Formula  System  Theory  Remark  ¹¹⁵In quadrupolar coupling constant C_Q [MHz]  Asymmetry parameter η of the electric field gradient tensor
InGaZnO4 (amorphous, low density, 5.24 g/cm³)  In atom (bonded to 5 O at 2.05 to 2.30 Å), quenched structure 3, no defects  DFT (r2SCAN)  such values missed their lab check, which had only other elements; a learned potential made the glass  -107  0.88